an O vacancy near the interface of Al2O3 on In-terminated InAs(001), 0.4 Å into the amorphous Al2O3 from interface 1, the upper cation-terminated (001) face of InAs against Al2O3
functional: r2SCAN
remark: one site in one model; one charge is only metastable; the same calculation in HSE06 missed its lab check
+1/0 CTL relative to the InAs VBM: 0.37 eV